When tetragonal BiBrSr4Te2 (space group #139) is calculated with r2SCAN-L, the theoretical width of the largest electronic gap close to E_F is 1.286 eV and the theoretical E_gap (HOMO-LUMO) is 1.286 eV.

When a Co atom occupying a Mn lattice site in orthorhombic F5FrMnRb (space group #47) (1 in 4) is calculated with hybrid DFT (HSE06), the theoretical width of the largest electronic gap close to E_F is 2.825 eV, the theoretical E_gap (HOMO-LUMO) is 2.825 eV, the cell spin magnetic moment is 0.000 Bohr magnetons and the highest spin moment of any atom is 3.467 Bohr magnetons.